DFT results

r2SCAN+rVV10 predicts that C2H6 adsorbed on 4H-SiC(0001), with one H on each top Si atom (coverage 1.02 per nm², intact) has a shortest nonbonded distance from adsorbate H to surface H of 2.50 Å, a largest change in C-H bond length on adsorption of 0.001 Å and a largest change in C-C bond length on adsorption of 0.000 Å. r2SCAN+rVV10 gives SiH2(NHtBu)2 adsorbed on Si(100)-(2×1), with one H on each dimer atom (coverage 0.42 per nm², intact) a shortest nonbonded distance from adsorbate H to surface H of 2.17 Å. r2SCAN+rVV10 predicts that Ru(EtCp)2 adsorbed on AlN(0001), with NH2 on three in four of the top Al atoms and NH3 on the rest (coverage 1.00 per nm², intact) (remark: the slab has an unscreened polarization field) has a shortest nonbonded distance from adsorbate H to surface H of 2.12 Å and a largest change in Ru-C bond length on adsorption of 0.011 Å. r2SCAN+rVV10 gives SiH4/α-cristobalite SiO2(101), surface groups: 2.4 OSiMe3 nm⁻² + 2.4 OH nm⁻² (coverage 0.61 per nm², intact) (remark: one of several forms of this termination) a shortest nonbonded distance from adsorbate H to surface H of 2.15 Å and a largest change in Si-H bond length on adsorption of 0.004 Å. r2SCAN+rVV10 gives hexane adsorbed on hydroxylated α-Al2O3(0001), with 15.3 bridging OH per nm² (coverage 0.73 per nm², intact) a shortest nonbonded distance from adsorbate H to surface H of 1.91 Å. r2SCAN+rVV10 gives SiHMe3 adsorbed on β-Si3N4(0001) with 6.0 NH2 and 6.0 NH per nm² (coverage 0.67 per nm², intact) a shortest nonbonded distance from adsorbate H to surface H of 2.33 Å. r2SCAN+rVV10 gives BuSH adsorbed on diamond(100)-(2×1), with one H on each dimer atom (coverage 0.99 per nm², intact) a shortest nonbonded distance from adsorbate H to surface H of 2.22 Å. r2SCAN+rVV10 gives Ta(NtBu)(NEt2)3 adsorbed on TiN(111), with a full layer of NH in the places of the next N (coverage 0.68 per nm², intact) (remark: an idealized termination) a shortest nonbonded distance from adsorbate H to surface H of 1.99 Å and a largest change in Ta-N bond length on adsorption of 0.013 Å. r2SCAN+rVV10 gives adsorbed H2 on θ-phase TaN(0001) with every next-layer N site taken by NH (coverage 1.12 per nm², intact) (remark: an idealized termination) a shortest nonbonded distance from adsorbate H to surface H of 2.27 Å and a largest change in H-H bond length on adsorption of 0.004 Å. r2SCAN+rVV10 predicts that Pt(MeCp)Me3 adsorbed on hydroxylated wurtzite ZnO(10-10), with 3.0 terminal OH, 3.0 bridging OH and 3.0 H2O per nm² (coverage 0.75 per nm², intact) has a shortest nonbonded distance from adsorbate H to surface H of 2.09 Å. r2SCAN+rVV10 predicts that HF adsorbed on Ge(110), with one H on each top Ge atom (coverage 0.74 per nm², intact) has a shortest nonbonded distance from adsorbate H to surface H of 1.68 Å and a largest change in F-H bond length on adsorption of 0.010 Å.